{"formula": "ZnMgO2", "sg": "Pmc2_1, orthorhombic", "case": "C-for-O substitution (C_O), ordered alloy, Wyckoff position 2a, neighbors: 2 Mg + 2 Zn, mean distance 1.98 Å", "xc": "DD-RSH-CAM", "remark": "an unsure finite-size correction; the host's gap may be too wide", "(6+/4+) defect level above the top of the valence band [eV]": 1.97, "(6+/4+) defect level below the bottom of the conduction band [eV]": 3.76}
{"formula": "reaction NiHCl* + H* → NiCl* + H2* on the Ni(111) surface", "xc": "rev-vdW-DF2", "remark": "this method puts whole depositions too far uphill", "reaction energy for separately adsorbed reactants and products [eV]": 0.96}
{"formula": "step NH3* + Cl* → NH2* + HCl* on Ni2Al3(10-11) with Al termination", "xc": "r2SCAN+rVV10//rev-vdW-DF2", "remark": "the same calculation in rev-vdW-DF2 missed its lab check; a lower minimum lies just before the saddle", "activation energy Ea (reference: reactants adsorbed separately) [eV]": 1.71}
{"formula": "zircon-type ZrSiO4", "case": "Cl_i diffusion, path: the lowest for long-range travel along one line, charge +1", "xc": "DFT (r2SCAN)", "remark": "a rival form or path lies close; not checked against measurements", "lowest principal component of the activation elastic dipole tensor, transition state minus the orientation average of the ground state (positive if the crystal expands) [eV]": -6.5, "ΔP2 (ΔP1 ≤ ΔP2 ≤ ΔP3), principal values of the saddle-point elastic dipole minus the orientation-averaged ground-state dipole, positive = expansive [eV]": 0.3, "largest eigenvalue of ΔPij = Pij(saddle) − ⟨Pij(ground state)⟩ averaged over orientations (positive for lattice expansion) [eV]": 18.8}
{"formula": "(0001)-oriented β-Si3N4 with 6.0 NH2 and 6.0 NH surface species per nm²", "case": "those unreacted N-H bonds that were held in place (23 per cell) around the step N-H* + SiH2I2 → N-SiH2I* + HI, slab model with a cell area of 1.5 nm²", "xc": "finite-field PBEsol", "remark": "not checked against measurements; each bond is taken as a local mode", "ΣI_IR of their stretches (before the step, E ∥ surface normal) [km/mol]": 214}
{"formula": "ZnGaInO4", "sg": "P2/m, monoclinic", "case": "Mg-Zn pair (Mg_Zn–Zn_Ga), cation-ordered structure, total magnetic moment 1 μB for q = 0 and 0 μB for q = -1", "xc": "DFT (r2SCAN)", "remark": "such energies were too low in their lab check", "vertical emission energy for radiative capture of an electron by the defect in charge state 0 [eV]": 1.18, "vertical photoionisation energy for hole release from charge state 0 [eV]": 0.61}
{"formula": "fluorinated monoclinic ZrO2(-111), with 18.0 F per nm²", "case": "ligand transfer F* + SnCl4 → Cl* + SnFCl3, which hands Cl to a top Zr atom (originally bonded to 5 F and 3 O), 1.33 nm² cell", "xc": "RPBE//r2SCAN+rVV10", "remark": "r2SCAN+rVV10 missed its lab check on barriers; a higher saddle may lie on the way; a more strongly bound state lies off this path; the ligand ends on another atom; the saddle may be that of another motion; the starting site has a lower form; the surface is metastable, as it has a lower form", "effective activation energy Ea,eff (largest uphill climb from any state to a later one, desorption included) [eV]": 1.93}
{"formula": "zinc-blende InP", "case": "C-Cd pair (C_P–Cd_In), charge -1, spin 1/2, about C3v symmetry, nucleus: Cd with 3 P at 2.56 Å and 1 C at 2.67 Å, part of the defect, 2.67 Å from the atom with the most spin", "xc": "hybrid DFT (HSE06)", "Voronoi spin population of the atom [electrons]": 0.059, "spin-up minus spin-down s occupation in the atom's PAW sphere [electrons]": -0.004, "Np↑ − Np↓ in the atom's PAW sphere [electrons]": 0.030, "Nd↑ − Nd↓ in the atom's PAW sphere [electrons]": 0.010, "f-orbital spin population in the atom's PAW sphere [electrons]": 0.001}
{"formula": "surface of amorphous HfO2, initially bare, where 2.5 O per nm² are each replaced by 2 Cl", "case": "recoil ejection of HfCl4 from the surface, single trajectory, E_recoil = 12.88 eV, HfCl4 with its bridging ligands kicked collectively along the outward normal, 2 Hf–O + 4 Cl–Hf bonds to the surface, Hf depth 2.38 Å below the top atom, cell area 1.19 nm², 0 K", "xc": "r2SCAN molecular dynamics", "remark": "may be off, as the trajectory didn't conserve energy well; a learned potential made the glass", "outward normal displacement Δz of HfCl4 at 287.03 fs [Å]": 3.51}
{"formula": "EtCpH on Rh(100)", "case": "EtCpH: 1-ethylcyclopentadiene", "xc": "detailed balance with unit sticking on r2SCAN+rVV10//rev-vdW-DF2", "remark": "the same calculation in rev-vdW-DF2 missed its lab check on binding energies", "log10(k_des/s⁻¹) at 200 °C": -14.4, "log10(k_des/s⁻¹) at 300 °C": -8.6, "log10(k_des/s⁻¹) at 400 °C": -4.6}
{"formula": "solid In2(C8H15N2)2(Et)4 (C8H15N2 has SMILES CCC(C)N=C1CCC[N-]1)", "case": "molecular crystal, space group P21/c, 2 formula units per primitive cell, hypothetical packing copied from the Al analogue", "xc": "rev-vdW-DF2", "remark": "the real compound may be bridged, and far less volatile", "mean In-N bond length [Å]": 2.240, "mean In-C bond length [Å]": 2.203, "min. intermol. H-H dist. [Å]": 2.13, "shortest intermolecular carbon–hydrogen contact distance [Å]": 2.81, "min. intermol. C-C dist. [Å]": 3.59}
{"formula": "In-Ga-Zn oxide (amorphous, 10:1:1 metal atomic ratio)", "case": "O atom (of a hydroxyl; neighbours In at 2.19 Å (which has 6 O), In at 2.39 Å (6 O), In at 2.42 Å (6 O); H at 0.972 Å; 0.97 Å from the defect) at interstitial H (charge -1; as a hydroxyl; nearest metals In at 2.5 Å, In at 2.6 Å, In at 2.7 Å, In at 2.7 Å and In at 3.0 Å)", "xc": "DFT (r2SCAN)", "remark": "such values missed their lab check; a learned potential made the glass; it may ionize in a larger cell; metals trap two of the electrons, and in HSE06 such forms are almost never as stable as charge +1; includes a lasting rearrangement of the glass; the sign means little, as η is near 1", "C_Q(¹⁷O) [MHz]": -6.03, "electric field gradient asymmetry parameter": 0.92}
{"formula": "2H-AlN", "case": "Zn-Zr pair (Zn_Al–Zr_Al), charge -1, spin 1/2, about Cs symmetry, nucleus: N with 3 Al at 1.86 to 1.87 Å and 1 Zr at 2.26 Å, 2.26 Å from the atom with the most spin", "xc": "hybrid DFT (HSE06)", "¹⁴N isotropic hyperfine coupling constant [MHz]": -2.77, "¹⁴N anisotropic hyperfine constant b (A∥ = a + 2b) [MHz]": 1.42, "quadrupolar coupling constant CQ for nitrogen-14 [MHz]": 0.30, "asymmetry parameter η": 0.34, "Voronoi spin population of the atom [electrons]": 0.050, "spin-up minus spin-down s occupation in the atom's PAW sphere [electrons]": -0.001}
{"formula": "surface reaction SiI3CH3* → CH3* + SiI3* on the Si termination of HfSi(210) indexed with b < c < a", "xc": "optB88-vdW//rev-vdW-DF2", "remark": "the same calculation in rev-vdW-DF2 missed its lab check; an adsorbate has partly split; it probably has a faster way to split; only an estimate, as no saddle converged", "forward activation barrier from the adsorbed reactant [eV]": 0.71}
{"formula": "out-diffusion of C at the ferromagnetically ordered Co(0001) surface", "case": "carbon at 2.1 atoms/nm², resurfacing from the most favorable site at most 2.15 Å deep to the most favorable surface site", "xc": "BEEF-vdW on rescaled rev-vdW-DF2 geometries", "remark": "the same calculation in rev-vdW-DF2 missed its lab check", "overall electronic energy barrier (w/o ZPVE) [eV]": 1.00}
{"formula": "Al3Pd2", "sg": "P-3m1, trigonal", "case": "suspended (0001)-oriented film, 0.52 nm in thickness,, 5-atomic-layer slab, both surfaces Al-terminated, unrelaxed spacing of 1.02 Å to the subsurface Pd layer, T = 300 K, transport along [1-100]", "xc": "DFT (r2SCAN)", "remark": "not checked against measurements", "ballistic conductance divided by width (Gb/W) [G₀/nm]": 4.66, "Sharvin conductance per unit cross section GSh/A [×10¹⁵ S/m²]": 0.699, "area-normalized ballistic conductance relative to bulk": 1.28, "bulk-normalized conductivity (CRTA, same τ as bulk)": 1.27}
{"formula": "α-cristobalite SiO2(101) with a single-silanol density of 4.9 nm⁻²", "case": "reaction B-O-H* + Ti(OMe)4 → B-O-Ti(OMe)3* + MeOH (next cycle's ligand exchange; following O-H* + BCl3 → O-BCl2* + HCl and then O-BCl2* + H2O → O-BCl(OH)* + HCl and then O-BCl(OH)* + H2O → O-B(OH)2* + HCl; the grafted B is bonded to one O of the surface), computational cell spanning 1.63 nm^2", "xc": "HSE06-D3(BJ)//r2SCAN+rVV10", "remark": "not checked against measurements", "reactant Ead (negative for exothermic adsorption) [eV]": -1.18, "E_rxn (non-interacting reactants to non-interacting products) [eV]": -0.47, "reaction energy ΔE from non-interacting reactants to adsorbed products, desorption not included [eV]": -1.05, "gaseous product desorption energy [eV]": 0.58}
{"formula": "(Mg, Si) co-doped layered hexagonal AlN with 16.7% Mg and 16.7% Si on the cation sites, layers held flat", "case": "+2% biaxial strain relative to the wurtzite phase's (0001) plane, one Al32Mg8Si8N48 SQS cell", "xc": "r2SCAN+rVV10", "remark": "not checked against measurements", "lattice parameter a [Å]": 3.179, "lattice constant c [Å]": 4.314}
{"formula": "a shorted capacitor of polar (Pca21) Hf0.5Zr0.5O2 (001) between W(110) electrodes", "case": "8 cation planes thick, ordered alloy, bcc W strained to fit the film, abrupt single-domain model, polarization counted from cubic fluorite, with Y in place of all the outermost cations and 1/2 O removed for each outermost cation at its top interface, polarized toward the top interface", "xc": "RPBE on r2SCAN+rVV10 geometries", "remark": "not checked against measurements", "change in electron barrier height at the top interface relative to the stoichiometric interface [eV]": -0.89}
{"formula": "N on O's site near the interface of amorphous HfO2 on amorphous InGaZn4O7", "case": "0.8 Å into the amorphous InGaZn4O7 from interface 2, at a site bonded to 1 Hf + 1 In + 2 Zn", "xc": "hybrid DFT (HSE06)", "remark": "one site in one model; a metastable level; the glass itself may hold the carrier; includes a wider rearrangement of the stack; not converged with the cell's size; this method missed its lab check", "(+3/+2) charge transition level above the VBM of amorphous InGaZn4O7 [eV]": 2.08, "energy from the +3/+2 transition level up to the amorphous InGaZn4O7 CBM [eV]": 0.39, "(+3/+2) charge transition level above the VBM of amorphous HfO2 [eV]": 2.10, "energy from the +3/+2 transition level up to the amorphous HfO2 CBM [eV]": 3.45, "(+2/+1) charge transition level above the VBM of amorphous InGaZn4O7 [eV]": 2.33, "energy from the +2/+1 transition level up to the amorphous InGaZn4O7 CBM [eV]": 0.14}
{"formula": "splitting of adsorbed Si2Cl6 into adsorbed SiCl2SiCl3 and one chlorine adatom on Si-terminated NbSi2(10-12) with silicon predeposited at an areal density of 13.7 atoms/nm²", "case": "periodic surface cell of 1.53 square nanometres", "xc": "harmonic transition-state theory on RPBE//rev-vdW-DF2", "remark": "the layer has a lower arrangement that the search missed; may be too fast, as any rise to the separated fragments isn't counted", "log₁₀ of the surface reaction probability per collision from the gas phase at 300 °C": -13.4}
{"formula": "In-Ga-O in the amorphous phase (In:Ga at. ratio 1:1)", "case": "In atom (with a share of the trapped electrons; neighbours O at 2.08, 2.16, 2.18 and 2.40 Å; nearest metal Ga at 2.95 Å; 1.98 Å from the defect) at an O vacancy (charge 0; the missing O was bonded to 2 In and 1 Ga; nearest metals Ga at 1.6 Å, In at 2.0 Å, In at 2.3 Å, In at 3.6 Å and In at 3.7 Å)", "xc": "LAK on r2SCAN geometries", "remark": "such values missed their lab check, which had only other elements; a learned potential made the glass", "indium-115 quadrupolar coupling C_Q [MHz]": -218, "electric field gradient asymmetry parameter": 0.81}
{"formula": "clean molybdenum (110) surface", "case": "ordered monolayer of the carboxylic acid C12H25NO2 (R-COOH → RCOO* + ½ H2, R = 11-aminoundecyl), Γ = 4.77 molecules nm⁻², 1/cell", "xc": "optB88-vdW on rev-vdW-DF2 geometries", "remark": "not checked against measurements; a carboxylate has bent over, and binds through its carbon too", "per-molecule reaction energy ΔEr (from the uncoated surface and gaseous reactant, ΔEr < 0 favorable) [eV]": -3.70}
{"formula": "anatase-type TiO2 with Ti-site co-doping by 2 La and 1 W per 16 formula units", "case": "lowest-energy configuration found, zero stress, space group P1, axes of the ideal anatase cell with a ≤ b", "xc": "DFT (PBEsol)", "remark": "not checked against measurements; includes local shifts around the defects", "avg. Ti polar shift ∥ a [Å]": 0.003, "average Ti polar off-centering along b [Å]": 0.013, "average Ti polar off-centering along c [Å]": 0.009}